DFT results

## monoclinic HfO2 (space group P21/c), C on O's site next to Lu on Hf's site
DFT-r2SCAN results
metastable transition level ε(+4/+3) measured from the VBM: 0.90 eV
metastable transition level ε(+2/+1) measured from the VBM: 2.43 eV
metastable transition level ε(+1/0) measured from the VBM: 2.22 eV
metastable transition level ε(0/-1) measured from the VBM: 2.75 eV
metastable transition level ε(-1/-2) measured from the VBM: 2.48 eV
metastable transition level ε(-2/-3) measured from the VBM: 2.68 eV